DFT results

Q: What does r²SCAN give for Ruddlesden-Popper ZrBa2O4 (I4/mmm)?
A: The lowest photon energy hν with α ≥ 10 μm⁻¹ is 4.669 eV, the reflectance (589 nm) is 12.73 %, the refractive index at 589 nm is 2.110, the imaginary refractive index (589 nm) is 0.000, the refractive index at 193 nm is 2.312 and the imaginary refractive index (193 nm) is 1.033.

Q: What does HSEsol give for Ni2La3N6 (I4/mmm) (on the lattice of La3Ni2O6)?
A: The density of states within about 0.4 eV of the Fermi energy is 0.675 states/eV per atom.

Q: What does r²SCAN give for zirconium titanate (Pmmm) (-1.2% uniaxial strain along [010])?
A: The distance from oxygen to the furthest atom in its first coordination sphere is 2.088 Å and the average transverse strain is 0.169 %.

Q: What does SevenNet-0 (machine-learned potential) give for La2SbSe (Imma)?
A: The heat of formation is -1.6 eV per atom.

Q: What does evGW0@r2SCAN give for 2H-CuYO2 (-4.5% biaxial strain in the (0001) plane)?
A: The lowest photon energy hν with α ≥ 10 μm⁻¹ is 4.414 eV, the reflectance (589 nm) is 12.51 %, the refractive index at 589 nm is 2.095, the imaginary refractive index (589 nm) is 0.000, the refractive index at 193 nm is 1.773 and the imaginary refractive index (193 nm) is 0.712.

Task: estimate the GGA-PBEsol result for PbPo (F-43m).
Answer: heat of formation 0.0 eV per atom

Q: What does BEEF-vdW give for FeCrV2 (Fm-3m)?
A: The density of states within about 0.2 eV of the Fermi energy is 0.537 states/eV per atom and the ⟨vF⟩ is 2.650 10⁵ m/s.

Q: What does LDA give for Ti2FePt9 (P4/mmm) (remark: not the ground state; doubtful: it includes the strain energy of another functional's geometry)?
A: The heat of formation is -0.6 eV per atom.

Q: What does GGA-PBEsol give for Y3InN (Pm-3m) (remark: doubtful: two programs disagree under PBEsol)?
A: The density of states within about 0.2 eV of the Fermi energy is 0.378 states/eV per atom.

Q: What does PET-MAD-S 1.6+D3(BJ) (machine-learned potential) give for BeCd4S5 (I-4)?
A: The mean atomic volume is 22 Å³/atom.

Q: What does HSE give for CoIrMnGe (F-43m)?
A: The elastic stiffness constant C44 is 106.4 GPa, the maximum spin magnetic moment on a single atom is 3.873 Bohr magnetons, the Poisson's ratio from the Hill-averaged bulk and shear moduli is 0.317, the longitudinal acoustic velocity (polycrystalline average) is 4.872 km/s, the isotropic aggregate VS is 2.523 km/s and the Debye temperature (elastic) is 355.1 K.

Q: What does PET-OMat-S (machine-learned potential) give for Mg2MoN3 (C2/c)?
A: The mean atomic volume is 12 Å³/atom.

Task: estimate the PET-OMat-S (machine-learned potential) result for PtEu (Cmcm).
Answer: mean atomic volume 25 Å³/atom

Task: estimate the HSE result for Pb3CdSe4 (Amm2) (at 1 GPa) (remark: doubtful).
Answer: imaginary refractive index (589 nm) 0.998

Task: estimate the LDA result for Al3RuNb2 (P63/mmc).
Answer: density of states within about 0.4 eV of the Fermi energy 0.657 states/eV per atom

Q: What does r²SCAN give for barium zirconium oxide (I4/mcm)?
A: The median optical transition energy is 8.876 eV.

Q: What does GGA-PBEsol give for MgHgBeS3 (P3m1)?
A: The min. optical phonon freq. at Γ (imag. as negative) is 38.70 cm⁻¹.

Q: What does r2SCAN-L give for WMoNb2S6Se2 (P1) (-3% biaxial strain in the (001) plane) (remark: doubtful: the cells may differ in a second way, such as a distortion that only some of them made, so their differences needn't come from the stated change)?
A: The density of states within about 0.4 eV of the Fermi energy is 0.484 states/eV per atom.

Task: estimate the rigid-ion Morse (force field) result for SrCaO2 (P-3m1).
Answer: min. optical phonon freq. at Γ (imag. as negative) 83.56 cm⁻¹

Q: What does r²SCAN give for Ti5WMn4 (P4/mmm) (at 12 GPa)?
A: The mean atomic volume is 13 Å³/atom.

Q: What does WC give for Cr2Cu2SbS6 (C2/m) (spins parallel)?
A: The mean atomic volume is 21 Å³/atom.

Task: estimate the HSE06+D3(BJ) result for C2H9N5S7 (P-1) (remark: doubtful).
Answer: reciprocal of the direction-averaged inverse hole effective mass 2.632 m0

Task: estimate the r2SCAN-L result for Ag5LaTe4 (C2/m).
Answer: electron effective mass 0.05 m0

Q: What does HSE give for In6AlSb3As4 (R3m) (remark: doubtful)?
A: The density of states within about 0.4 eV of the Fermi energy is 0.392 states/eV per atom.

Task: estimate the LDA result for NaLiHgTe2 (I-4m2) (remark: doubtful: the gap is so narrow that the bands may be inverted).
Answer: reciprocal of the direction-averaged inverse hole effective mass 0.482 m0

Task: estimate the SevenNet-l3i5 (machine-learned potential) result for NiPd3Fe3Mn (Pmm2) (+2.4% biaxial strain in the (001) plane, other dimensions held).
Answer: ΔE vs. the undeformed cell 15.12 meV/atom and mean biaxial stress (tension positive) 7.512 GPa

Q: What does rVV10 give for Li4H16PN3C4O12 (P1) (remark: doubtful: it relaxed to a cell whose proportions differ from the given one's by over 8%)?
A: The heat of formation is -0.8 eV per atom.

Task: estimate the PET-OMat-S (machine-learned potential) result for Zn2TlRbP2 (P-3m1).
Answer: elastic stiffness constant C44 12.89 GPa, Poisson's ratio from the Hill-averaged bulk and shear moduli 0.261, longitudinal acoustic velocity (polycrystalline average) 3.498 km/s, isotropic aggregate VS 1.989 km/s and Debye temperature (elastic) 223.1 K

Task: estimate the SevenNet-0 (machine-learned potential) result for TiLa4TeSe2 (I4/mmm).
Answer: bulk modulus 47 GPa

Q: What does N12 give for Zr3TiSe8 (Imm2) (remark: doubtful: it includes the strain energy of another functional's geometry)?
A: The total energy with respect to the Cmmm-ordered phase is 1.158 meV/atom.

Q: What does r²SCAN give for ScRbS2 (P63/mmc)?
A: The heat of formation is -2.0 eV per atom.

Task: estimate the SevenNet-0 (machine-learned potential) result for Ti4Cu2Co (R-3m).
Answer: elastic stiffness constant C11 123.3 GPa, elastic stiffness constant C12 104.5 GPa, elastic stiffness constant C13 101.1 GPa, elastic stiffness constant C33 189.9 GPa and elastic stiffness constant C44 33.97 GPa